Simulation summary

Zn$_2$RbBO$_3$Cl$_2$ [R32, #155] (external pressure of 3 GPa) was studied in HSE06+BSE, where its lowest direct exciton binding energy equals 0.977 eV, its first bright exciton energy E$_X$ equals 5.121 eV and its refractive index n at 589 nm with electron-hole interaction equals 1.710. Sb$_3$GaP$_4$ [P3m1, #156] (at the lattice parameters of In$_3$GaP$_4$) was studied in PBEsol, where its theoretical electronic band gap equals 0.00 eV. HgBeS$_2$ [Cm, #8] (biaxially strained by -0.75% in the (001) plane) was studied in r2SCAN, where its maximum first-shell Hg–neighbour separation r$_{max}$ equals 2.573 Å and its strain perpendicular to the (001) plane equals 0.636 %. AlFe$_6$Ge [P4/mmm, #123] was studied in PBEsol, where its net magnetization equals 1.66 μB/atom.